r²SCAN predicts that Pd replacing Zr (Pd_Zr) in ZrTe5 (Cmcm) (1 in 6) (remark: doubtful: it includes the strain energy of another functional's geometry) has a substitution energy of 3.87 eV.
MACE-MPA-0 (machine-learned potential) gives the (101) facet of AuAg2S2 (I4/mmm) (7.2 Å film) a surface energy of 0.23 J/m2.
HSE06 predicts that Hg3Se2Te (Pmm2) has a calculated energy gap between occupied and unoccupied states of 0.000 eV.
PET-MAD-S 1.6 (machine-learned potential) gives Nb4Mo5 (I4/mmm) a mean atomic volume of 16.8 Å3/atom.
HSE06 predicts that a neutral In-on-Pd antisite defect (In_Pd) in PdIn6 (P4/mmm) (28-atom cell, Pd-rich) (remark: doubtful: it includes the strain energy of another functional's geometry) has an energy of formation of 2.10 eV.
r2SCANh gives Se replacing S (Se_S) (6-fold site) in ScTl2BiS4 (P2/m) (1 in 16) a calculated widest DOS gap near the Fermi level EF of 1.334 eV and a calculated energy gap between occupied and unoccupied states of 1.334 eV.
r²SCAN predicts that InAl2BP4 (R3m) has a unit-cell edge length a of 3.788 Å and a unit-cell edge length c of 37.86 Å.
HSEsol predicts that a (001)-oriented film of CrAl12 (about 8 Å thick, with Zn for the outermost Al) has a net magnetic moment μ of 0.23 μB per atom.
r²SCAN predicts that Y3Rh8Ga (Cm) has an electronic DOS in a window of about ±0.4 eV centered on the Fermi energy of 0.860 states/eV per atom.
PET-OMat-S (machine-learned potential) predicts that Zr6NbRh5 (Immm) has a modulus of rigidity (Hill average) of 33.50 GPa, a Young's modulus (Voigt–Reuss–Hill average) of 93.72 GPa, a Poisson's ratio (Hill) of 0.399, a longitudinal wave velocity of the polycrystalline aggregate of 4.754 km/s, an aggregate shear-wave velocity VS of 1.951 km/s and a Debye temperature (elastic) of 250.1 K.
rev-vdW-DF2 gives HfRh6Ge3P (P-6m2) an electronic DOS in a window of about ±0.4 eV centered on the Fermi energy of 0.474 states/eV per atom.
HISS gives K replacing Ca (K_Ca) in CaRu2P2 (I4/mmm) (1 in 5) an electronic DOS in a window of about ±0.4 eV centered on the Fermi energy of 0.195 states/eV per atom.
r2SCAN+rVV10 gives the (010) surface of RuBiSb (P21/c) (13.6 Å film) an electron affinity (EA) of 4.57 eV.
HSE06 gives a (100)-oriented film of Sc4TiAs5 (about 8 Å thick ({310} on the underlying cubic axes), with Mg for the outermost Sc) a workfunction of 4.83 eV.
optB88-vdW predicts that Ga replacing Sn (Ga_Sn) (site 1 of 2) in ZrSnS4 (P1) (1 in 4) (remark: doubtful: it includes the strain energy of another functional's geometry) has a substitution energy of 0.14 eV.
PBEsol gives the (110) facet of RuIrO4 (I4_1md) (11.2 Å film) an electronic DOS in a window of about ±0.2 eV centered on the Fermi energy of 0.652 states/eV per atom.
HSE06 predicts that HgZn2Te3 (C2) has a calculated widest DOS gap near the Fermi level EF of 1.157 eV and a calculated energy gap between occupied and unoccupied states of 1.157 eV.
PBEsol gives a neutral Nb-on-Al antisite defect (Nb_Al) in Sr3NbAl2O9 (P-3m1) (45-atom cell, from the pure elements) an energy of formation of -3.34 eV.
PET-OMat-S (machine-learned potential) gives the (100) surface of CaFeNiSi2 (I-4m2) (9.7 Å film) a surface energy of 1.58 J/m2.
PBEsol predicts that Ga2SiSe (I-42d) has a bulk elastic modulus of 63 GPa.
HSE06 gives UPdGa (P-62m) an electronic DOS in a window of about ±0.2 eV centered on the Fermi energy of 0.385 states/eV per atom, a spin polarisation of the electronic states near the Fermi level of -4.17 % and a maximum spin magnetic moment on a single atom of 2.078 μB.
r²SCAN gives W3Fe4Ga (Pmmm) a longitudinal wave velocity of the polycrystalline aggregate of 4.812 km/s, an aggregate shear-wave velocity VS of 2.409 km/s and a Debye temperature (elastic) of 338.1 K.
PBEsol predicts that Sc6SiS5 (C2/m) has a mean atomic volume of 17.5 Å3/atom.
AM05 predicts that a neutral Cu vacancy (V_Cu) in CrPt6Cu (Fm-3m) (32-atom cell) (remark: doubtful) has a total magnetic moment per cell of 8.854 μB.